Calculated properties

La₆GaSb₂ in P6̄2m, #189 was studied in r²SCAN+rVV10, where its states at the Fermi level equals 0.52 per eV per atom.
Hf2TiNi2 in Immm was studied in DFT (r2SCAN), where its states at the Fermi level equals 0.97 per eV per atom.